Task: estimate the r2SCAN+U result for NaNd3MnTi3O12 (P1).
Answer: cell volume per atom 12.0 Å^3/atom